First-principles data

crystal  space group  expt.  method  result
C₅H₃CuIN₃S  P2₁/c, No. 14  -  r2SCAN+rVV10 shifted to the HSE06 gap  n(0) 1.98; electronic dielectric constant 3.92; RI at 589 nm 2.08; Δn(λ → ∞) 0.489; birefringence at 589 nm 0.554; optical absorption edge at 1 μm⁻¹ (direct transitions only) 2.53 eV
Sc₆TeO₁₂  R3̄, No. 148  -  r2SCAN shifted to the HSE06 gap  n(0) 2.01; electronic dielectric constant 4.02; RI at 589 nm 2.04; Δn(λ → ∞) 0.034; birefringence at 589 nm 0.037; ν_d 40
BaI₂·2H₂O  C2/c, No. 15  -  r2SCAN shifted to the HSE06 gap  n(0) 1.88; electronic dielectric constant 3.54; RI at 589 nm 1.93; Δn(λ → ∞) 0.040; birefringence at 589 nm 0.041; ν_d 26
LMP  Cmcm, No. 63  LiMnPO4 (lithiophilite, Pnma): refractive index 1.673 (at 589 nm, middle principal value), size of the birefringence 0.01 (single crystal, at 589 nm)  r2SCAN+U shifted to the HSE06 gap  n(0) 1.69; electronic dielectric constant 2.87; RI at 589 nm 1.71; Δn(λ → ∞) 0.012; birefringence at 589 nm 0.012; ν_d 65
Bi₄MnS₇  C2/m, No. 12  -  r2SCAN+rVV10 shifted to the HSE06 gap  n(0) 3.38; electronic dielectric constant 11.4; RI at 589 nm 4.09; Δn(λ → ∞) 0.356; birefringence at 589 nm 0.606; optical absorption edge at 1 μm⁻¹ (direct transitions only) 2.10 eV
stillwellite-type lanthanum borogermanate  P3₁, No. 144  LaGeBO5 (phase not stated): refractive index 1.8596 (single crystal, at 589.3 nm, along c, 296 K, undoped)  r2SCAN shifted to the HSE06 gap  n(0) 1.80; electronic dielectric constant 3.25; RI at 589 nm 1.82; Δn(λ → ∞) 0.028; birefringence at 589 nm 0.028; ν_d 56
bismuth manganite  P2₁/c, No. 14  -  r2SCAN+U shifted to the HSE06 gap  n(0) 2.76; electronic dielectric constant 7.61; RI at 589 nm 2.99; Δn(λ → ∞) 0.070; birefringence at 589 nm 0.259; optical absorption edge at 1 μm⁻¹ (direct transitions only) 1.67 eV
C₁₆H₂₂Br₂N₂  P1̄, No. 2  -  r2SCAN+rVV10 shifted to the HSE06 gap  n(0) 1.78; electronic dielectric constant 3.17; RI at 589 nm 1.83; Δn(λ → ∞) 0.205; birefringence at 589 nm 0.233; ν_d 18
HgAsO₃  P3̄1m, No. 162  -  r2SCAN shifted to the HSE06 gap  n(0) 2.01; electronic dielectric constant 4.03; RI at 589 nm 2.09; Δn(λ → ∞) 0.254; birefringence at 589 nm 0.348; optical absorption edge at 1 μm⁻¹ (direct transitions only) 2.89 eV
CsPbGaF₆  P312, No. 149  -  r2SCAN shifted to the HSE06 gap with spin–orbit coupling  n(0) 1.51; electronic dielectric constant 2.28; RI at 589 nm 1.53; Δn(λ → ∞) 0.033; birefringence at 589 nm 0.034; ν_d 42
C₁₄H₁₂N₂O₄SZn  P1̄, No. 2  -  r2SCAN+rVV10 shifted to the HSE06 gap  n(0) 1.86; electronic dielectric constant 3.48; RI at 589 nm 1.95; Δn(λ → ∞) 0.486; birefringence at 589 nm 0.599; ν_d 13
Li₄GaRh₃O₈  R3̄m, No. 166  -  r2SCAN shifted to the HSE06 gap  n(0) 2.24; electronic dielectric constant 5.03; RI at 589 nm 2.33; Δn(λ → ∞) 0.220; birefringence at 589 nm 0.252; ν_d 19
NpBr₂F  R3m, No. 160  -  r2SCAN+rVV10 shifted to the HSE06 gap  n(0) 1.91; electronic dielectric constant 3.66; RI at 589 nm 1.96; Δn(λ → ∞) 0.015; birefringence at 589 nm 0.021; ν_d 25
C₈H₈O₄Zn  P1̄, No. 2  -  r2SCAN+rVV10 shifted to the HSE06 gap  n(0) 1.66; electronic dielectric constant 2.77; RI at 589 nm 1.68; Δn(λ → ∞) 0.122; birefringence at 589 nm 0.133; ν_d 45
C8H10BrN3O2  Cc  -  r2SCAN+rVV10 shifted to the HSE06 gap  n(0) 1.79; electronic dielectric constant 3.22; RI at 589 nm 1.85; Δn(λ → ∞) 0.242; birefringence at 589 nm 0.260; ν_d 17
RbTiCl4  C2/c  -  r2SCAN+U+rVV10 shifted to the HSE06 gap  n(0) 1.72; electronic dielectric constant 2.95; RI at 589 nm 1.76; Δn(λ → ∞) 0.062; birefringence at 589 nm 0.075; optical absorption edge at 1 μm⁻¹ (direct transitions only) 2.99 eV